## SnGe4Se2Te3 (space group Cm)
BLYP results
remark: doubtful: the gap is so narrow that the bands may be inverted
effective mass of electrons: 0.11 mₑ

## AlGa2BN4 (space group No. 111), +0.75% biaxial strain parallel to (001)
PBEsol results
lowest zone-center optical phonon frequency (negative if imaginary): 198.1 cm^-1
isotropic average of the lattice thermal conductivity tensor at room temperature: 77.53 W/mK
κ_L perpendicular to c at room temperature: 83.96 W/mK
lattice thermal conductivity parallel to c (300 K): 64.67 W/mK
direction-averaged lattice contribution to the thermal conductivity at room temperature with every element isotopically pure: 83.86 W/mK

## InGa2AsBi2 (space group I-4m2)
PBEsol results
volume per atom: 30.4 Å³/atom

## MgCaSe2 (space group No. 166)
WC results
harmonic mean of the directional hole effective masses: 0.387 mₑ